bare Ru(0001), bis(ethylcyclopentadienyl)ruthenium adsorbed on a full inhibitor layer of butylphosphonic acid (bound by BuPO3H2 → PC4H10O3* + ½ H2; 5.7 per nm²), less one molecule per cell,, 1.57 nm² cell / optB88-vdW//r2SCAN+rVV10 (remark: not checked against measurements; the reference layer relaxed to a lower form) / adsorption energy of the intact molecule, negative when bound: -0.95 eV
amorphous Si3N4 surface with 4.3 NH2 nm⁻² and 4.3 NH nm⁻², (tert-butyl)phosphine adsorbed, slab cell with a surface area of 1.16 nm² / ωB97M-V//r2SCAN+rVV10 (remark: not checked against measurements; one patch of a glass that a learned potential made; the slab has a lower form) / adsorption energy of the intact molecule, negative when bound: -0.58 eV
non-crystalline Al2O3 with 7.2 surface OH groups per square nanometer, Mo(CO)6 adsorbed on a full inhibitor layer of ethanol (bound by EtOH + OH* → C2H5O* + H2O; 5.4 per nm²), less one molecule per cell,, slab cell with a surface area of 1.11 nm² / rev-vdW-DF2//r2SCAN+rVV10 (remark: not checked against measurements; one patch of a glass that a learned potential made; the slab has a lower form) / adsorption energy of the intact molecule, negative when bound: -0.66 eV
non-crystalline SiO2 with 4.1 surface OH groups per square nanometer, MoO2Cl2 adsorbed on a full inhibitor layer of butylphosphonic acid (bound by BuPO3H2 + OH* → PC4H10O3* + H2O; 3.4 per nm²), less one molecule per cell,, slab cell with a surface area of 1.45 nm² / HSE06-D3(BJ)//r2SCAN+rVV10 (remark: not checked against measurements; one patch of a glass that a learned potential made; the slab has a lower form) / adsorption energy of the intact molecule, negative when bound: -1.42 eV
clean Cu(111), tricarbonyl(trimethylenemethane)ruthenium adsorbed on a full inhibitor layer of pyridine (bound by pyridine → C5H4N* + ½ H2; 4.7 per nm²), less one molecule per cell,, slab cell with a surface area of 1.48 nm² / r2SCAN+rVV10 (remark: not checked against measurements) / adsorption energy of the intact molecule, negative when bound: -0.59 eV
amorphous WO3 with 4.1 OH per nm² (a model of tungsten's native oxide), bis(ethylcyclopentadienyl)ruthenium adsorbed on a full inhibitor layer of (dimethylamino)trimethylsilane (bound by SiMe3(NMe2) + H* → SiC3H9* + C2H7N; 2.7 per nm²), 1.46 nm² cell / optB88-vdW//r2SCAN+rVV10 (remark: not checked against measurements; one patch of a glass that a learned potential made) / adsorption energy of the intact molecule, negative when bound: -0.88 eV
clean W(110), H2 adsorbed on a full inhibitor layer of butylphosphonic acid (bound by BuPO3H2 → PC4H10O3* + ½ H2; 5.4 per nm²), slab cell with a surface area of 1.48 nm² / r2SCAN+rVV10 (remark: this method missed its lab check on layers' densities and losses) / adsorption energy of the intact molecule, negative when bound: -0.10 eV
clean Co(0001), HfCl4 adsorbed on a full inhibitor layer of aniline (bound by aniline → C6H6N* + ½ H2; 2.0 per nm²), slab cell with a surface area of 1.47 nm² / rev-vdW-DF2//r2SCAN+rVV10 (remark: not checked against measurements; the inhibitors move aside, over an unknown barrier) / adsorption energy of the intact molecule, negative when bound: -1.79 eV
hydroxylated monoclinic ZrO2(-111) with 4.5 bridging OH nm⁻², tricarbonyl(trimethylenemethane)ruthenium adsorbed on a full inhibitor layer of bis(dimethylamino)dimethylsilane (bound by SiMe2(NMe2)2 + H* → SiC4H12N* + C2H7N; 2.3 per nm²), slab cell with a surface area of 1.33 nm² / optB88-vdW//r2SCAN+rVV10 (remark: not checked against measurements; the reference layer relaxed to a lower form) / adsorption energy of the intact molecule, negative when bound: -0.50 eV
wurtzite CoO(0001) with 5.7 bridging OH per nm² (a model of native cobalt oxide), tetrakis(dimethylamido)hafnium adsorbed on a full inhibitor layer of acetic acid (bound by AcOH + OH* → C2H3O2* + H2O; 5.7 per nm²), slab cell with a surface area of 1.40 nm² / optB88-vdW//r2SCAN+rVV10 (remark: not checked against measurements; this method nearly closes the oxide's gap) / adsorption energy of the intact molecule, negative when bound: -0.74 eV
non-crystalline HfO2 with 6.7 surface OH groups per square nanometer, bis(ethylcyclopentadienyl)ruthenium adsorbed, slab cell with a surface area of 1.19 nm² / HSE06-D3(BJ)//r2SCAN+rVV10 (remark: not checked against measurements; crowded by its periodic images; one patch of a glass that a learned potential made) / adsorption energy of the intact molecule, negative when bound: -1.65 eV
non-crystalline Ta2O5 with 4.7 surface OH groups per square nanometer, H2 adsorbed on a full inhibitor layer of butanethiol (bound by BuSH + OH* → C4H9S* + H2O; 3.1 per nm²), slab cell with a surface area of 1.27 nm² / HSE06-D3(BJ)//r2SCAN+rVV10 (remark: r2SCAN+rVV10 missed its lab check on layers' densities and losses; one patch of a glass that a learned potential made; the slab has a lower form) / adsorption energy of the intact molecule, negative when bound: -0.06 eV
clean TiN(100) surface, MoOF4 adsorbed on a full inhibitor layer of aniline (bound by aniline → C6H6N* + ½ H2; 4.5 per nm²), less one molecule per cell,, slab cell with a surface area of 1.78 nm² / optB88-vdW//r2SCAN+rVV10 (remark: not checked against measurements) / adsorption energy of the intact molecule, negative when bound: -3.18 eV
Cu2O(100) slab with 5.6 bridge-bonded OH per nm² (native Cu oxide model), tetrakis(dimethylamido)hafnium adsorbed on a full inhibitor layer of butylphosphonic acid (bound by BuPO3H2 + OH* → PC4H10O3* + H2O; 5.6 per nm²), slab cell with a surface area of 1.43 nm² / HSE06-D3(BJ)//r2SCAN+rVV10 (remark: not checked against measurements) / adsorption energy of the intact molecule, negative when bound: -0.56 eV
non-crystalline TiO2 with 4.1 surface OH groups per square nanometer, RuO4 adsorbed, slab cell with a surface area of 1.46 nm² / ωB97M-V//r2SCAN+rVV10 (remark: not checked against measurements; one patch of a glass that a learned potential made) / adsorption energy of the intact molecule, negative when bound: -0.59 eV
clean Pt(111), tetrakis(dimethylamido)hafnium adsorbed on a full inhibitor layer of 3-hexyne (bound by hexyne → C6H9* + ½ H2; 3.0 per nm²), less one molecule per cell,, slab cell with a surface area of 1.67 nm² / rev-vdW-DF2//r2SCAN+rVV10 (remark: not checked against measurements) / adsorption energy of the intact molecule, negative when bound: -0.90 eV
AlN(0001), with NH2 on three in four of the top Al atoms and NH3 on the rest, MoO2Br2 adsorbed, 1.00 nm² cell / ωB97M-V//r2SCAN+rVV10 (remark: not checked against measurements; includes a surface proton's move; the polar slab has an unscreened field) / adsorption energy of the intact molecule, negative when bound: -0.69 eV
Si(110) slab with one H adsorbed on each Si atom of the top layer, Si2H6 adsorbed, slab cell with a surface area of 1.25 nm² / r2SCAN+rVV10 (remark: not checked against measurements) / adsorption energy of the intact molecule, negative when bound: -0.22 eV
clean Mo(110), butylphosphonic acid adsorbed, slab cell with a surface area of 1.12 nm² / optB88-vdW//r2SCAN+rVV10 (remark: not checked against measurements) / adsorption energy of the intact molecule, negative when bound: -1.84 eV
bare NiAl(110), HfCl4 adsorbed, 0.92 nm² cell / rev-vdW-DF2//r2SCAN+rVV10 (remark: not checked against measurements) / adsorption energy of the intact molecule, negative when bound: -1.38 eV
clean C54-TiSi2(001) surface, HfCl4 adsorbed on a full inhibitor layer of butanal (bound by butanal → C4H7O* + H*; 3.8 per nm²), less one molecule per cell,, slab cell with a surface area of 1.57 nm² / rev-vdW-DF2//r2SCAN+rVV10 (remark: not checked against measurements; the inhibitors move aside, over an unknown barrier; the slab has a lower form) / adsorption energy of the intact molecule, negative when bound: -1.57 eV